{"compound": "bixbyite In2O3", "space_group": "Ia-3", "system": "S on O's site, charge +1, spin 1/2, about C1 symmetry, nucleus: In with 5 O at 2.08 to 2.34 Å and 1 S at 2.36 Å, 2.36 Å from the atom with the most spin", "method": "PBEsol on HSE06 geometries", "remark": "this charge is never the stable one", "quadrupolar coupling constant C_Q of ¹¹⁵In [MHz]": -200, "spin-up minus spin-down electron count in the atom's Voronoi cell [electrons]": 0.001}
{"compound": "monoclinic InGaZnO4", "space_group": "#10", "system": "S substitutional on O, Ga and Zn ordered in rows, charge +3, spin 1/2, on the O site with 3 In and 1 Zn at a mean 2.12 Å, about C1 symmetry, nucleus: In with 6 O at 2.14 to 2.23 Å, 4.22 Å from the atom with the most spin", "method": "hybrid DFT (HSE06)", "remark": "this charge is never the stable one", "quadrupolar coupling constant C_Q of ¹¹⁵In [MHz]": 181, "asymmetry of the EFG tensor": 0.56, "spin-up minus spin-down electron count in the atom's Voronoi cell [electrons]": 0.007, "site-projected net spin of p character (PAW sphere) [electrons]": 0.004, "atomic d spin population ρ_d (PAW sphere) [electrons]": 0.005}